Computed values

H₂O on Mo(110) with 3.6 preadsorbed PF₃ per nm², 1.12 nm² cell
functional: rev-vdW-DF2
shortest bond from adsorbate O to surface Mo: 2.37 Å
longest O-H bond length within the adsorbate: 0.99 Å